Calculated properties

Q: What does DFT-r2SCAN give for TaAl10 (Fd-3m)?
A: The orbital-resolved DOS at EF for Ta 5d (eV⁻¹ per Ta atom) is 0.52 and the orbital-resolved DOS at EF for Al 3p (eV⁻¹ per Al atom) is 0.24.